Calculated properties

optB88-vdW//rev-vdW-DF2 gives the CN/ZrSi$_2$(021) adlayer (Si-terminated substrate, axes c < a < b) (supercell area of 0.92 nm²) (remark: not checked against measurements; lies above a mixture of thinner and denser layers in rev-vdW-DF2) an adlayer energy of formation normalized per adsorbate, 4.4 adsorbates per nm², reference gases CH$_4$, NH$_3$ and H$_2$ of 2.02 eV and an adlayer energy of formation normalized per adsorbate, 6.6 adsorbates per nm², reference gases CH$_4$, NH$_3$ and H$_2$ of 2.17 eV. optB88-vdW//rev-vdW-DF2 gives a layer of surface-bound NH on a (110) slab of tetragonal MoSi$_2$ terminated by both Mo and Si atoms (supercell area of 1.25 nm²) (remark: not checked against measurements; the surface itself rearranges; at best metastable in rev-vdW-DF2; may be far too high, as forms that rebuild the surface were set aside) an average formation energy per adsorbate at a coverage of 13.6 nm⁻², relative to gas-phase NH$_3$ and H$_2$ of -0.07 eV and an average formation energy per adsorbate at a coverage of 15.2 nm⁻², relative to gas-phase NH$_3$ and H$_2$ of 0.19 eV. RPBE//rev-vdW-DF2 predicts that a Cp overlayer on the (10$\bar{1}$5) face of ruthenium (supercell area of 1.69 nm²) (remark: not checked against measurements) has an average formation energy per adsorbate at a coverage of 0.6 nm⁻², relative to gas-phase CH$_4$ and H$_2$ of 5.12 eV, an average formation energy per adsorbate at a coverage of 1.2 nm⁻², relative to gas-phase CH$_4$ and H$_2$ of 5.17 eV, an average formation energy per adsorbate at a coverage of 1.8 nm⁻², relative to gas-phase CH$_4$ and H$_2$ of 5.27 eV, an average formation energy per adsorbate at a coverage of 2.4 nm⁻², relative to gas-phase CH$_4$ and H$_2$ of 5.33 eV, an average formation energy per adsorbate at a coverage of 3.0 nm⁻², relative to gas-phase CH$_4$ and H$_2$ of 5.80 eV and an average formation energy per adsorbate at a coverage of 3.5 nm⁻², relative to gas-phase CH$_4$ and H$_2$ of 6.21 eV. r²SCAN+rVV10//rev-vdW-DF2 gives an adlayer of NiCp on Ni/Si-terminated NiSi(111) (supercell area of 1.54 nm²) (remark: not checked against measurements; at best metastable in rev-vdW-DF2; a forced packing, past saturation; lies above a mixture of thinner and denser layers in rev-vdW-DF2) an average formation energy per adsorbate at a coverage of 4.5 nm⁻², relative to bulk Ni and gas-phase CH$_4$ and H$_2$ of 5.77 eV. optB88-vdW//rev-vdW-DF2 predicts that CH$_3$CH(CH$_2$)CH$_3$* on Al-terminated θ-CuAl$_2$(001) (supercell area of 1.46 nm²) (remark: not checked against measurements; the surface itself rearranges) has an average formation energy per adsorbate at a coverage of 3.4 nm⁻², relative to gas-phase CH$_4$ and H$_2$ of 1.74 eV, an average formation energy per adsorbate at a coverage of 4.1 nm⁻², relative to gas-phase CH$_4$ and H$_2$ of 1.73 eV, an average formation energy per adsorbate at a coverage of 4.8 nm⁻², relative to gas-phase CH$_4$ and H$_2$ of 1.94 eV and an average formation energy per adsorbate at a coverage of 5.5 nm⁻², relative to gas-phase CH$_4$ and H$_2$ of 2.17 eV. optB88-vdW//rev-vdW-DF2 gives Al-terminated Al$_3$Ta(110) with an adlayer of Ta atoms (supercell area of 1.4 nm²) (remark: not checked against measurements; lies above a mixture of thinner and denser layers in rev-vdW-DF2) an adsorbate formation energy averaged over the layer, 15.8 nm⁻², taking Ta(s) as the zero of energy for Ta of 0.72 eV. RPBE//rev-vdW-DF2 gives CH adlayer on Si-terminated MnP-type RhSi(011) (b < a < c) (supercell area of 1.58 nm²) (remark: not checked against measurements; the surface itself rearranges) an average formation energy per adsorbate at a coverage of 2.5 nm⁻², relative to gas-phase CH$_4$ and H$_2$ of 2.23 eV, an average formation energy per adsorbate at a coverage of 5.1 nm⁻², relative to gas-phase CH$_4$ and H$_2$ of 2.23 eV, an average formation energy per adsorbate at a coverage of 7.6 nm⁻², relative to gas-phase CH$_4$ and H$_2$ of 2.27 eV, an average formation energy per adsorbate at a coverage of 10.1 nm⁻², relative to gas-phase CH$_4$ and H$_2$ of 2.38 eV, an average formation energy per adsorbate at a coverage of 10.7 nm⁻², relative to gas-phase CH$_4$ and H$_2$ of 2.41 eV and an average formation energy per adsorbate at a coverage of 11.4 nm⁻², relative to gas-phase CH$_4$ and H$_2$ of 2.46 eV. rev-vdW-DF2 predicts that an adlayer of CH2CHCH2 on Mo(321) (1.11 nm² cell) (remark: a forced packing, past saturation) has an average formation energy per adsorbate at a coverage of 8.1 nm⁻², relative to gas-phase CH$_4$ and H$_2$ of 2.85 eV. RPBE//rev-vdW-DF2 gives an acetylacetonate adlayer on the Al/Co-terminated CoAl(110) slab (1.6 nm² cell, acac: acetylacetonate) (remark: not checked against measurements; may include the slab's own magnetism) an adlayer energy of formation normalized per adsorbate, 3.1 adsorbates per nm², reference gases CH$_4$, H$_2$O and H$_2$ of 6.80 eV. optB88-vdW//rev-vdW-DF2 predicts that CH$_3$O adlayer on the Rh(211) surface (supercell area of 1.07 nm²) (remark: the surface itself rearranges; at best metastable in rev-vdW-DF2) has an adlayer energy of formation normalized per adsorbate, 13.1 adsorbates per nm², reference gases CH$_4$, H$_2$O and H$_2$ of 1.52 eV. RPBE//rev-vdW-DF2 predicts that the NH$_2$ adlayer on the Si-terminated TaSi$_2$(10$\bar{1}$2) surface (supercell area of 1.53 nm²) (remark: not checked against measurements; the surface itself rearranges; lies above a mixture of thinner and denser layers in rev-vdW-DF2; may be far too high, as forms that rebuild the surface were set aside) has an average formation energy per adsorbate at a coverage of 14.4 nm⁻², relative to gas-phase NH$_3$ and H$_2$ of 0.22 eV. RPBE//rev-vdW-DF2 gives an adlayer of NbCp on Si-terminated NbSi2(10-12) (supercell area of 1.53 nm²) (remark: not checked against measurements) an average formation energy per adsorbate at a coverage of 0.7 nm⁻², relative to bulk Nb and gas-phase CH$_4$ and H$_2$ of 4.38 eV and an average formation energy per adsorbate at a coverage of 1.3 nm⁻², relative to bulk Nb and gas-phase CH$_4$ and H$_2$ of 4.53 eV.